First-principles data

Formula, System, Functional, Remark, Result
(0001) face of ruthenium with 25% of its hcp hollows filled by oxygen in a 2×2 superstructure, "I atom (in ITi; bonded to Ti) of reacted TiI4 (split into ITi (on O and Ru) and 3 × I (on Ru)), at a coverage of 0.99/nm²", PBEsol ΔSCF on r²SCAN+rVV10 geometries, "its lab check passed, but had no case like this; other products may be lower", "binding energy of the I 3d5/2 photoemission line (zero at the Fermi level, calibrated using one measured line) 619.09 eV"
low-cristobalite SiO₂ (101) facet terminated by single silanols at 4.9/nm², "I atom (bonded to Ti; one of 4 alike) of intact adsorbed TiI4, at a coverage of 0.61/nm²", HSE06 ΔSCF on r²SCAN+rVV10 geometries, "its lab check passed, but had no case like this", I 3d5/2 XPS binding energy referred to the vacuum level of the surface before adsorption and calibrated to a single measured peak 625.16 eV